Computed values

Formula; Symmetry; Case; Functional; Result
Fe₈Pt; #139; (100) facet, 8.6 Å thick film; r2SCAN; work function 3.85 eV
RhAl3; P42/mnm; Ge substituting for Al (2-fold site), 1 in 24; HSE06; density of states within about 0.4 eV of the Fermi level 0.172 states/eV per atom